DFT (PBEsol) run on tetragonal In3PSb2 (space group I4/mmm), +1.6% strain applied along the [100] axis finished: density of states within about 0.2 eV of the Fermi level = 0.597 states/eV per atom
DFT-LDA run on hexagonal WHfS2Te2 (space group P-6m2), +1% (0001) biaxial strain, out-of-plane dimension fixed finished: density of states within about 0.2 eV of the Fermi level = 0.405 states/eV per atom
DFT (PBE) run on FeCoO4, ultrathin sheet, strained +2% along both in-plane axes finished: density of states within about 0.2 eV of the Fermi level = 0.572 states/eV per atom, spin polarisation near the Fermi level = -86.42 %, largest spin moment on one atom = 1.978 μB
DFT (PBE) run on orthorhombic titanium monoselenide (space group Pnma), +2.4% strain applied along the [100] axis finished: density of states within about 0.2 eV of the Fermi level = 0.512 states/eV per atom
optB88-vdW run on AlPSe2Te2, ultrathin sheet finished: density of states within about 0.2 eV of the Fermi level = 0.396 states/eV per atom
RPBE run on HfW3C4 (space group P-43m) finished: density of states within about 0.2 eV of the Fermi level = 0.497 states/eV per atom
PBE+D3(BJ) run on orthorhombic BiSbSeTe2 (space group Imm2), +0.75% strain applied along the [100] axis finished: density of states within about 0.2 eV of the Fermi level = 0.615 states/eV per atom
DFT (r2SCAN) run on orthorhombic TaMnB2 (space group Amm2) finished: density of states within about 0.2 eV of the Fermi level = 0.255 states/eV per atom, mean Fermi velocity = 4.110 10⁵ m/s, spin polarisation near the Fermi level = 16.37 %, largest spin moment on one atom = 2.390 μB
DFT (PBE) run on orthorhombic LaMnCo (space group Imma) finished: density of states within about 0.2 eV of the Fermi level = 0.876 states/eV per atom, spin polarisation near the Fermi level = -9.02 %, largest spin moment on one atom = 2.825 μB
PBEsol+D3 run on hexagonal rubidium arsenide (remark: doubtful) finished: density of states within about 0.2 eV of the Fermi level = 0.074 states/eV per atom
DFT (r2SCAN) run on rhombohedral NbSbI (space group R3m) finished: density of states within about 0.2 eV of the Fermi level = 0.960 states/eV per atom, mean Fermi velocity = 2.743 10⁵ m/s
DFT (PBEsol) run on hexagonal MnRhGe (space group P-62m), -3% strain applied along the [1-100] axis finished: density of states within about 0.2 eV of the Fermi level = 0.513 states/eV per atom, spin polarisation near the Fermi level = -32.33 %, largest spin moment on one atom = 3.464 μB, energy relative to the unstrained cell = 5.798 meV/atom, uniaxial stress, positive in tension = -4.151 GPa
DFT (PBEsol) run on orthorhombic Cu6GaPb (space group Pmm2), -3% uniaxial deformation along [100], cell otherwise fixed finished: density of states within about 0.2 eV of the Fermi level = 0.285 states/eV per atom, energy relative to the unstrained cell = 8.421 meV/atom, uniaxial stress, positive in tension = -6.743 GPa
vdW-DF-cx run on TaNb3Si3Ge (space group Pm) (remark: doubtful: the cells may differ in a second way, such as a distortion that only some of them made, so their differences needn't come from the stated change) finished: density of states within about 0.2 eV of the Fermi level = 0.473 states/eV per atom
DFT (PBEsol) run on orthorhombic NbWO4 (space group Cmmm), +3.6% (001) biaxial strain, out-of-plane dimension fixed finished: density of states within about 0.2 eV of the Fermi level = 0.516 states/eV per atom, energy relative to the unstrained cell = 56.16 meV/atom, mean in-plane stress, positive in tension = 20.61 GPa
DFT (PBEsol) run on orthorhombic SnSi (space group Pmma), ε_biax = -2% in the (010) plane finished: density of states within about 0.2 eV of the Fermi level = 0.161 states/eV per atom, energy relative to the unstrained cell = 6.056 meV/atom, mean in-plane stress, positive in tension = -1.874 GPa
DFT-LDA run on monoclinic HfNb2TiC4 (space group C2/m), ε_biax = -0.5% in the (100) plane finished: density of states within about 0.2 eV of the Fermi level = 0.313 states/eV per atom, energy relative to the unstrained cell = 1.040 meV/atom, mean in-plane stress, positive in tension = -3.098 GPa
DFT (PBEsol) run on tetragonal BaHg2As2 (space group I4/mmm) finished: density of states within about 0.2 eV of the Fermi level = 0.379 states/eV per atom
DFT (r2SCAN) run on tetragonal La2TiScO6 (space group P4/mmm) finished: density of states within about 0.2 eV of the Fermi level = 0.432 states/eV per atom
DFT-LDA run on orthorhombic MnFePtNi (space group Pmmm) finished: density of states within about 0.2 eV of the Fermi level = 1.362 states/eV per atom, mean Fermi velocity = 2.358 10⁵ m/s, spin polarisation near the Fermi level = 26.01 %, largest spin moment on one atom = 2.073 μB
DFT (r2SCAN) run on monoclinic Sr2LaTaAs4 (space group C2/m), +1% strain applied along the [010] axis finished: density of states within about 0.2 eV of the Fermi level = 0.153 states/eV per atom
SCAN run on cubic PtSe (space group Fm-3m) finished: density of states within about 0.2 eV of the Fermi level = 0.469 states/eV per atom, mean Fermi velocity = 11.66 10⁵ m/s
MS2 run on tetragonal CoCuAl2 (space group P4/mmm) finished: density of states within about 0.2 eV of the Fermi level = 0.317 states/eV per atom, mean Fermi velocity = 6.669 10⁵ m/s, spin polarisation near the Fermi level = -10.35 %, largest spin moment on one atom = 0.763 μB
DFT (PBE) run on MoNbCo6 (space group P4/mmm) finished: density of states within about 0.2 eV of the Fermi level = 0.911 states/eV per atom